First-principles data

Calculations on a tetragonal barium titanate (100)/cubic zinc selenide (100) junction, coincidence cell 2 with r²SCAN+rVV10 yield a work of interfacial separation of 1.12 J/m2, a minimum distance across the interface d_min of 1.92 Å and an interface dipole of -0.144 eV.

With r²SCAN+rVV10, we obtain for a cubic TiW (100) [bcc (100)]/cubic indium oxide (100) junction a minimum distance across the interface d_min of 1.88 Å.

With r2SCAN meta-GGA, we obtain for PbHfO4 (I4_1/a, no. 88) a volume per atom of 12.0 Å^3/atom.

With r²SCAN+rVV10, we obtain for Fm-3m Al(110) on P-3m1 CaI2(0001) (remark: this method failed a lab check: work of separation) a work of interfacial separation of 0.229 J/m2.

Calculations on yttrium orthosilicate (−111) covered by platinum (001) with r²SCAN+rVV10 (remark: this method failed a lab check: a work of adhesion's change between two substrates) yield a work of separation (WoS) of 1.59 J/m2, a W_ad (capped at 2γ_metal) of 1.59 J/m2 and a contact angle of 111 deg.

With r²SCAN with HSE06 band edges, we obtain for Hf3Si2 on In2AsP(110) (remark: this method failed a lab check: a barrier's change between two contacts on one III–V crystal; this method failed a lab check: a barrier's change between two nitrides or other such compounds on Si or Ge) an n-SBH of -0.00266 eV and a p-SBH of 0.753 eV.

With dielectric-dependent PBE0, we obtain for a-Al0.5Ba0.5O0.76N0.33 on gallium nitride (remark: a learned potential made the glass) a theoretical forbidden gap width of the dielectric of 3.38 eV.

With r²SCAN+rVV10, we obtain for a rutile ruthenium dioxide (101)/D03 LaMg3 (111) junction, coincidence cell 2 a work of interfacial separation of 5.44 J/m2, a minimum distance across the interface d_min of 1.90 Å and an interfacial contact potential of 2.89 eV.

With r²SCAN+rVV10 with HSE06 band edges, we obtain for cubic potassium chloride (100)/tetragonal actinium oxychloride (001) an E_v(film) - E_v(substrate) of -0.701 eV and an E_c(film) - E_c(substrate) of 0.202 eV.

With r²SCAN+rVV10, we obtain for a cubic yttrium phosphide (100)/cubic lead sulfide (100) junction a minimum distance across the interface d_min of 2.74 Å and an interface dipole of -0.161 eV.

With r²SCAN+rVV10, we obtain for P4/mbm Mo3B2(201) on F-43m BAs(110) a minimum distance across the interface d_min of 1.82 Å and an interface dipole of 0.147 eV.

Calculations on a monoclinic CuAl (001)/antifluorite potassium telluride (111) junction with r²SCAN+rVV10 (remark: this method failed a lab check: work of separation) yield a work of interfacial separation of 0.621 J/m2.

With r²SCAN+rVV10 with HSE06 band edges, we obtain for cubic aluminum phosphide (110)/tetragonal SrCu2O2 (100) an E_v(film) - E_v(substrate) of 0.377 eV and an E_c(film) - E_c(substrate) of -0.451 eV.

Calculations on Sc6Ni3Bi4 (P-4m2, no. 115) with r²SCAN+rVV10 yield a theoretical electronic band gap of 0.00 eV.

Calculations on P21/c Pd7Se2(001) on P63mc ZnO(11-20) with r²SCAN+rVV10 yield a minimum distance across the interface d_min of 2.08 Å and an interface dipole of -0.260 eV.

Calculations on BiGaGe6O16 (Pmmn) with r2SCAN meta-GGA yield a volume per atom of 9.9 Å^3/atom.

Calculations on lithium oxide (111) covered by titanium (0001) with r²SCAN+rVV10 yield an interfacial distance of 2.51 Å.

Calculations on cubic sodium fluoride (100)/cubic barium selenide (100), coincidence cell 2 with r²SCAN+rVV10 with HSE06 band edges yield an E_v(film) - E_v(substrate) of -4.37 eV and an E_c(film) - E_c(substrate) of 1.79 eV.

Calculations on orthorhombic AlGaN2 (100) [wurtzite (11-20)]/monoclinic InGa3N4 (010) [wurtzite (11-20)] with r²SCAN+rVV10 with HSE06 band edges yield an E_v(film) - E_v(substrate) of -0.794 eV and an E_c(film) - E_c(substrate) of 1.41 eV.

Calculations on a cubic strontium fluoride (110)/tetragonal silver aluminum sulfide (103) junction, coincidence cell 3 with r²SCAN+rVV10 yield a work of interfacial separation of 0.451 J/m2, a minimum distance across the interface d_min of 1.72 Å and an interface dipole of -1.17 eV.

With r²SCAN+rVV10, we obtain for a cubic potassium bromide (100)/TiSi2-type RuAl2 (111) junction a work of interfacial separation of 0.406 J/m2, a minimum distance across the interface d_min of 2.69 Å and an interface dipole of -1.90 eV.

With r²SCAN+rVV10 with HSE06 band edges, we obtain for I4/mmm In(001) on P42/mbc PdSe(100) (remark: this method failed a lab check: a barrier's change between two metals on one substrate) an n-SBH of 0.174 eV and a p-SBH of 0.734 eV.

Calculations on a cubic lanthanum oxide (110)/cubic gallium phosphide (110) junction with r²SCAN+rVV10 yield a work of interfacial separation of 1.41 J/m2, a minimum distance across the interface d_min of 1.91 Å and an interface dipole of -3.30 eV.

Calculations on an orthorhombic Zr3AlN (001)/hexagonal aluminum nitride (10-10) junction with r²SCAN+rVV10 (remark: this method failed a lab check: work of separation) yield a work of interfacial separation of 2.33 J/m2.